Computed values

* HfTi3C4 (Pm-3m): PET-OMat-S (machine-learned potential) wavenumber of the lowest-lying optical phonon at the Brillouin zone centre (negative if imaginary) 203.8 cm⁻¹
* Mg2V2O7 (C2/m, #12), -1% (100) biaxial strain: DFT (PBEsol) wavenumber of the lowest-lying optical phonon at the Brillouin zone centre (negative if imaginary) 55.32 cm⁻¹, direction-averaged optical dielectric constant 4.405, orientationally averaged refractive index in the long-wavelength limit 2.099
* YCuSSe (P3m1, #156): DFT (PBEsol) wavenumber of the lowest-lying optical phonon at the Brillouin zone centre (negative if imaginary) 88.55 cm⁻¹, average κ_L at room temperature 4.490 W m-1 K-1, lattice contribution to the thermal conductivity normal to the c axis at room temperature 5.032 W m-1 K-1, c-axis lattice thermal conductivity at room temperature 3.408 W m-1 K-1, isotropic average of the lattice thermal conductivity tensor at room temperature in the absence of isotopic disorder 4.514 W m-1 K-1
* fluorite-type AuIn2, uniaxial strain ∥ [111]: +0.8%: PBEsol+SOC wavenumber of the lowest-lying optical phonon at the Brillouin zone centre (negative if imaginary) 117.8 cm⁻¹
* Ba2SrNSb (P4/mmm, #123), in the Ba2SrNBi lattice: PET-MAD-S 1.6+D3(BJ) (machine-learned potential) wavenumber of the lowest-lying optical phonon at the Brillouin zone centre (negative if imaginary) 34.43 cm⁻¹
* InGa3AsSb3 (P3m1, #156): DFT (r2SCAN) wavenumber of the lowest-lying optical phonon at the Brillouin zone centre (negative if imaginary) 31.95 cm⁻¹
* ScPdAs (F-43m): DFT-LDA wavenumber of the lowest-lying optical phonon at the Brillouin zone centre (negative if imaginary) 189.6 cm⁻¹
* FePtF6 (R-3, #148), in the CuPtF6 lattice: DFT (r2SCAN) wavenumber of the lowest-lying optical phonon at the Brillouin zone centre (negative if imaginary) -385.2 cm⁻¹
* ScCuHfS4 (Imma, #74): DFT (PBEsol) wavenumber of the lowest-lying optical phonon at the Brillouin zone centre (negative if imaginary) 62.32 cm⁻¹
* Hf3Si2 (P4/mbm), -3% biaxial strain in the (110) plane: MACE-MPA-0 (machine-learned potential) wavenumber of the lowest-lying optical phonon at the Brillouin zone centre (negative if imaginary) 89.95 cm⁻¹
* Ta2HfSi2C5 (P3m1): PET-MAD-S 1.6 (machine-learned potential) wavenumber of the lowest-lying optical phonon at the Brillouin zone centre (negative if imaginary) 61.26 cm⁻¹
* Sc3Zn2Ga (P-3m1, #164), -1.6% (0001) biaxial strain: DFT (PBEsol) wavenumber of the lowest-lying optical phonon at the Brillouin zone centre (negative if imaginary) 100.9 cm⁻¹
* Li2GeSe3 (Cc, #9): MACE-MPA-0 (machine-learned potential) wavenumber of the lowest-lying optical phonon at the Brillouin zone centre (negative if imaginary) 49.55 cm⁻¹
* FeGe2 (I4/mcm), -2.4% uniaxial strain along [001]: DFT (PBEsol) wavenumber of the lowest-lying optical phonon at the Brillouin zone centre (negative if imaginary) 151.4 cm⁻¹
* LuTiNO2 (I2_12_12_1, #24): MACE-MPA-0+D3(BJ) (machine-learned potential) wavenumber of the lowest-lying optical phonon at the Brillouin zone centre (negative if imaginary) -61.92 cm⁻¹
* B3Al2As4Sb (R3m, #160): DFT (PBEsol) wavenumber of the lowest-lying optical phonon at the Brillouin zone centre (negative if imaginary) 50.65 cm⁻¹